First-principles data

optB86b-vdW run on a parallel bilayer of MoSi2N4 midway between AbBcBbA BcCaCcB and AbBcBbA CaAbAaC stacking, sites lettered from the bottom, anions in capitals (remark: not checked against measurements; sensitive to the choice of valence shells) finished: energy relative to AbBcBbA BcCaCcB stacking = 11.58 meV per unit cell, vdW gap d_vdW (atomic plane to atomic plane) = 3.069 Å
rev-vdW-DF2 run on parallel bilayer of WSi2N4 on MoSi2N4 in AbBcBbA AbBcBbA stacking, sites lettered from the bottom, anions in capitals, strained to a common lattice (remark: not checked against measurements; sensitive to the choice of valence shells) finished: energy relative to AbBcBbA BcCaCcB stacking = 56.95 meV per unit cell, vdW gap d_vdW (atomic plane to atomic plane) = 3.477 Å